DFT results

Formula & Case & Method & Remark & Result \\
\hline
amorphous In-Zn mixed oxide with a molar In-to-Zn ratio of 1:3 & Zn atom (bonded to 4 O at 1.96 to 2.07 Å), undefected host, quenched structure no. 4 & LAK on r2SCAN geometries & such values missed their lab check; a learned potential made the glass & C_Q(⁶⁷Zn) 34.4 MHz \\
product complex for the gas-phase ligand-exchange reaction Ga(CH$_3$)$_3$ + AlH$_3$ → GaH(CH$_3$)$_2$ + AlH$_2$(CH$_3$) & spin singlet & PBE0-D3(BJ)//ωB97X-D3(BJ) & not checked against measurements & H$_{rel}$ (298 K, separated reactants as zero) -145.3 kJ mol⁻¹ \\